First-principles data

At the LAK on r2SCAN geometries level, a Ga atom (neighbours O at 1.81, 1.82, 1.85 and 1.86 Å; nearest metal Ga at 3.08 Å; 3.98 Å from the defect) at an O vacancy holding one H (charge 0; as H on metal; the missing O was bonded to 1 Ga and 2 Zn; nearest metals Zn at 1.6 Å, Zn at 1.8 Å, Ga at 2.2 Å, Zn at 3.3 Å and Ga at 3.3 Å) in a-InGaZnO4 at a low density of 5.53 g/cm³ (remark: a learned potential made the glass; this form is never the stable one in HSE06) shows a local s spin magnetization inside the PAW sphere of 0.004 electrons, a p-electron spin moment of the atom within its PAW sphere of 0.005 electrons and a local d spin magnetization in the PAW sphere of 0.001 electrons.